Computed values

low-density a-InGaZnO4 (ρ = 5.53 g/cm³), Ga atom (bonded to 4 O at 1.82 to 1.88 Å) (the lower in coupling of 2 such), pristine, quenched model 1 / HSE06 on r2SCAN geometries (remark: such values missed their lab check; a learned potential made the glass; the sign means little, as η is near 1) / C_Q(⁷¹Ga) 13.0 MHz